{"formula": "rhombohedral Cd5Mg2STe6", "sg": "R3m", "case": "biaxially strained by +2.4% in the (0001) plane", "xc": "HSE06 hybrid DFT", "lowest optical-branch frequency at the BZ center (negative for an imaginary mode) [cm-1]": 18.35}
{"formula": "trigonal AlIn2N2Sb", "sg": "P3m1", "xc": "r2SCAN meta-GGA", "lowest optical-branch frequency at the BZ center (negative for an imaginary mode) [cm-1]": 28.49}
{"formula": "cubic HgO2", "sg": "Pa-3", "case": "at p = 15 GPa", "xc": "BEEF-vdW", "lowest optical-branch frequency at the BZ center (negative for an imaginary mode) [cm-1]": 18.44}
{"formula": "Ca2HfSnO6", "sg": "C2/m", "xc": "MACE-MPA-0 (machine-learned potential)", "lowest optical-branch frequency at the BZ center (negative for an imaginary mode) [cm-1]": 53.68}
{"formula": "tetragonal GaCoMg", "sg": "I4mm", "xc": "HSE06 hybrid DFT", "remark": "doubtful", "lowest optical-branch frequency at the BZ center (negative for an imaginary mode) [cm-1]": 182.3}
{"formula": "cubic V4SiS8", "sg": "F-43m", "xc": "r2SCAN meta-GGA", "remark": "doubtful", "lowest optical-branch frequency at the BZ center (negative for an imaginary mode) [cm-1]": -660.1}
{"formula": "tetragonal Zn2CdSTe2", "sg": "I-4m2", "xc": "MACE-MPA-0 (machine-learned potential)", "lowest optical-branch frequency at the BZ center (negative for an imaginary mode) [cm-1]": 35.60}
{"formula": "orthorhombic CrTi2Hf", "sg": "Immm", "xc": "r2SCAN meta-GGA", "lowest optical-branch frequency at the BZ center (negative for an imaginary mode) [cm-1]": 75.48}
{"formula": "orthorhombic NbTi2CN2", "sg": "Imm2", "xc": "PET-OMAD-S (machine-learned potential)", "lowest optical-branch frequency at the BZ center (negative for an imaginary mode) [cm-1]": 194.6}
{"formula": "hexagonal SnPt", "xc": "HSE06 hybrid DFT", "lowest optical-branch frequency at the BZ center (negative for an imaginary mode) [cm-1]": 78.08}
{"formula": "tetragonal KNa2PS4", "sg": "I-42m", "xc": "DFT (PBEsol)", "lowest optical-branch frequency at the BZ center (negative for an imaginary mode) [cm-1]": 63.88, "mean high-frequency relative permittivity": 3.718, "zero-frequency electronic refractive index (directional average)": 1.928, "ne − no": 0.000}
{"formula": "tetragonal Zn3Be2S4Se", "sg": "I-4m2", "case": "[100]–[001] shear strain: +2.4%", "xc": "r2SCAN meta-GGA", "lowest optical-branch frequency at the BZ center (negative for an imaginary mode) [cm-1]": 73.96, "mean high-frequency relative permittivity": 5.375, "zero-frequency electronic refractive index (directional average)": 2.318}